Simulation summary

[binary-encounter-Bethe (BEB) theory on G0W0 levels//ωB97X-D3(BJ)] gaseous RuO3F2, name: difluorotrioxoruthenium (remark: not checked against measurements; spin-contaminated): total EI cross section (200 eV) = 9.81 Å², total EI cross section (500 eV) = 6.42 Å², total EI cross section (1000 eV) = 4.07 Å²